a shorted capacitor of polar (Pca21) Hf0.5Zr0.5O2 (001) between Mo(110) electrodes, 8 cation planes thick, ordered alloy, bcc Mo strained to fit the film, abrupt single-domain model, polarization counted from cubic fluorite, with 1/2 O added and 1/2 H added for each outermost cation at its top interface, polarized away from the top interface by r2SCAN+rVV10 (remark: not checked against measurements; includes any change in the interface's reconstruction) -> energy change from the stoichiometric interface (relative to O2 and H2 at 0 K, uncorrected) -4.72 eV per OH added